Computed values

CrAsO4 (Pnma), Mg substituting for Cr, 1 in 8
functional: OFR2
total magnetic moment per cell: 20 μB
maximum atom-resolved spin moment: 2.778 μB

LaRu (P6₃/mmc, hexagonal), (112̄0) surface, 9.7 Å thick
functional: SOGGA
remark: doubtful: it includes the strain energy of another functional's geometry
surface energy: 1.1 J m-2

BaFe2H6 (P6/mmm), (10-11) surface, 9.2 Å film
functional: PBEsol+DMFT
maximum long-time d-shell magnetic moment in the paramagnetic phase: 2.545 μB
max. instantaneous d moment: 2.724 μB

Cu₃Ge₅K₂O₁₄ (P1̄, triclinic), In at the Ge position (InGe) (site 3 of 3), 1 in every 5 substituted
functional: MS0
total magnetic moment per cell: 2 μB
maximum atom-resolved spin moment: 0.670 μB

La3AgN (Cmcm), neutral La vacancy (14-fold site), 30-atom cell
functional: PBEsol
near-Fermi-level density of states (DOS, window half-width ≈ 0.4 eV): 0.938 states/eV per atom

Rb2Cu2HfTe4 (C2/m)
functional: HSE06
near-Fermi-level density of states (DOS, window half-width ≈ 0.4 eV): 0.045 states/eV per atom

Ir2Pt (Cmcm), (001) surface, 9.6 Å film
functional: PBEsol
calculated energy gap: 0.0 eV

Al₄CoNi₂ (R3̄m, rhombohedral), (0001) surface, 6.5 Å thick
functional: PBEsol
work function: 4.5 eV

AlPSSe₃ (P1, triclinic), neutral missing S atom (VS), 36 atoms/cell
functional: HSE06
calculated largest Eg near the Fermi energy: 2.426 eV
calculated electronic gap between occupied and empty levels: 2.426 eV

Ge₂SiSn (Pmc2₁, orthorhombic)
functional: HISS
calculated direct band gap: 0.694 eV

Cd₃Mg₃O₈Zn₂ (Amm2, orthorhombic), neutral Zn antisite on the Mg site (ZnMg) (site 3 of 3), 32 atoms/cell
functional: HSE06
calculated largest Eg near the Fermi energy: 1.887 eV
calculated electronic gap between occupied and empty levels: 1.887 eV

AlAs₃In₃P (Pm, monoclinic), neutral native In interstitial (Inᵢ), 32-atom supercell, elemental reference states
functional: r2SCAN+D3(BJ)
formation energy E_f: 3.6 eV